* AgV (space group P4/nmm, tetragonal): PET-OMat-S (machine-learned potential) (remark: without LO-TO splitting) top zone-centre optical mode 281 cm^-1
* CHfTi2 (space group Cmmm, orthorhombic): r²SCAN (remark: without LO-TO splitting) top zone-centre optical mode 635 cm^-1
* InAl3BP5 (space group R3m): GFN1-xTB (tight binding) (remark: without LO-TO splitting) top zone-centre optical mode 640 cm^-1
* Pt5Rh (space group Cmmm, orthorhombic), (010) plane strained biaxially by -1.5%: PBEsol (remark: without LO-TO splitting) top zone-centre optical mode 214 cm^-1
* Br2Cl4MnRb2 (space group I4/mmm, tetragonal): PET-OMat-S (machine-learned potential) (remark: without LO-TO splitting) top zone-centre optical mode 327 cm^-1
* Co4Fe3Ge (space group P4/mmm, tetragonal), pressure: 4 GPa: PET-OMat-S (machine-learned potential) (remark: without LO-TO splitting) top zone-centre optical mode 300 cm^-1
* Pb6CdSTe6 (space group R3m), +0.75% biaxial strain in the (0001) plane: PBEsol (remark: without LO-TO splitting) top zone-centre optical mode 183 cm^-1
* Hg3Te4Zn (space group I-42m, tetragonal): LDA (remark: without LO-TO splitting) top zone-centre optical mode 182 cm^-1
* Al2NiSc (space group Cmcm, orthorhombic): r²SCAN (remark: without LO-TO splitting) top zone-centre optical mode 380 cm^-1
* MoIr2Zn (space group P4/mmm): HSE06 (remark: without LO-TO splitting) top zone-centre optical mode 259 cm^-1
* Al2Ru (space group Fddd, orthorhombic): LDA (remark: without LO-TO splitting) top zone-centre optical mode 476 cm^-1
* WC-type ruthenium monoboride, (11-20) plane strained biaxially by +1.2%: r²SCAN (remark: without LO-TO splitting) top zone-centre optical mode 527 cm^-1
* CaCuMgSi2 (space group I-4m2), on the lattice of CaAgMgSi2: r²SCAN (remark: without LO-TO splitting) top zone-centre optical mode 394 cm^-1
* InGaS2 (space group Pmn21), -1.6% uniaxial strain along [010]: PBEsol (remark: doubtful: it relaxed to a cell whose proportions differ from the given one's by over 8%; without LO-TO splitting) top zone-centre optical mode 362 cm^-1
* CdHg4La (space group P4/mmm, tetragonal): r²SCAN (remark: without LO-TO splitting) top zone-centre optical mode 104 cm^-1
* LaNRh2Si2 (space group I4/mmm, tetragonal): PET-OMAD-S (machine-learned potential) (remark: without LO-TO splitting) top zone-centre optical mode 986 cm^-1
* LaGe5 (space group Immm), +2.25% biaxial strain in the (100) plane, other dimensions held: PET-OMat-S (machine-learned potential) (remark: without LO-TO splitting) top zone-centre optical mode 196 cm^-1
* NaNbSe3 (space group R-3, rhombohedral): r²SCAN (remark: without LO-TO splitting) top zone-centre optical mode 274 cm^-1
* CuGaRhTi (space group F-43m, cubic): HSE06 (remark: without LO-TO splitting) top zone-centre optical mode 246 cm^-1
* Sb2Al3N5 (space group I-4m2), at 3 GPa: MACE-MPA-0 (machine-learned potential) (remark: without LO-TO splitting) top zone-centre optical mode 704 cm^-1
* Sc2Ni2Si (space group Immm): HSE12s (remark: without LO-TO splitting) top zone-centre optical mode 369 cm^-1
* W2Si3C5 (space group R3m): PET-OMAD-S (machine-learned potential) (remark: without LO-TO splitting) top zone-centre optical mode 834 cm^-1
* Pt2ScSi2 (space group I4/mmm, tetragonal), cell parameters taken from ScNi2Si2: PBEsol (remark: without LO-TO splitting) top zone-centre optical mode 764 cm^-1
* BeS (beryllium sulfide) (space group P-3m1, trigonal): r2SCAN+D3(BJ) (remark: without LO-TO splitting) top zone-centre optical mode 600 cm^-1
* γ-CuTi-type AgTi, +3.6% [100]/[001] shear strain: PBEsol (remark: without LO-TO splitting) top zone-centre optical mode 304 cm^-1
* VRuCoSi3 (space group R3m), at 3 GPa: SevenNet-l3i5 (machine-learned potential) (remark: without LO-TO splitting) top zone-centre optical mode 343 cm^-1
* GeLu2MgO6 (space group R-3, rhombohedral): PBEsol (remark: without LO-TO splitting) top zone-centre optical mode 699 cm^-1
* SeSi2 (space group Cmcm, orthorhombic), pressure: 2 GPa: r2SCAN+rVV10 (remark: without LO-TO splitting) top zone-centre optical mode 540 cm^-1
* FePd3 (space group I4/mmm): HSE06 (remark: without LO-TO splitting) top zone-centre optical mode 219 cm^-1
* AsBr6Li2Tl (space group R-3, rhombohedral), cell parameters taken from Li2TlSbBr6: HSE06 (remark: without LO-TO splitting) top zone-centre optical mode 259 cm^-1
* CsInS2 (space group I-4m2, tetragonal): PET-OMAD-S (machine-learned potential) (remark: without LO-TO splitting) top zone-centre optical mode 285 cm^-1
* Ga2N4ScY (space group P4mm, tetragonal): r²SCAN (remark: without LO-TO splitting) top zone-centre optical mode 797 cm^-1